Calculated properties

Compound  Symmetry  Case  Method  Remark  Isotropic hyperfine parameter A_iso of ¹⁴N [MHz]  Dipolar hyperfine coupling T of ¹⁴N (A∥ = A_iso + 2T) [MHz]  Quadrupolar coupling constant CQ for nitrogen-14 [MHz]  net spin within the atom's Voronoi cell [electrons]
sinoite (disilicon dinitride oxide)  -  O–F defect pair (O_{N}–F_{O}), charge +1, spin 1/2, about C1 symmetry, nucleus: N with 3 Si at 1.70 to 1.74 Å, 3.16 Å from the atom with the most spin  DD-PBE0 on HSE06 geometries  this charge is never the stable one  1.98  0.41  -2.43  0.011
hexagonal gallium mononitride  -  Sc–Ca defect pair (Sc_{Ga}–Ca_{Ga}), charge +1, spin 1, about Cs symmetry, nucleus: N with 3 Ga at 1.96 to 1.99 Å and 1 Ca at 2.25 Å, with the most spin, mean of 2 alike  PBEsol on HSE06 geometries  -  5.92  8.92  0.49  0.391
wurtzite aluminium nitride  -  vacancy–Y defect pair (V_{Al}–Y_{Al}), charge -2, spin 1/2, about Cs symmetry, nucleus: N with 3 Al at 1.86 Å, with the most spin  PBEsol on HSE06 geometries  -  18.0  29.6  4.02  0.637
h-boron nitride  P6_3/mmc  N–Mg defect pair (N_{B}–Mg_{B}), at the measured lattice, charge 0, spin 1/2, about C1 symmetry, nucleus: N with 1 N at 1.39 Å and 2 B at 1.45 to 1.47 Å, 1.39 Å from the atom with the most spin  PBEsol on HSE06 geometries  -  1.97  3.73  4.68  0.068